DFT results

ZrNbAg2 in Amm2
functional: PET-OMat-S (machine-learned potential)
K0: 119 GPa